| crystal | case | functional | remark | binding energy (positive if bound) relative to a free H atom and a free F atom (Fermi level at the CBM of amorphous InGaZnO4) [eV] |
|---|---|---|---|---|
| V_O defect decorated with H and F in the vicinity of the a-SiO2-on-a-InGaZnO4 interface (structural model 2) | 1.2 Å into the amorphous InGaZnO4 from interface 1 | HISS | one site in one model; not checked against measurements | 6.95 |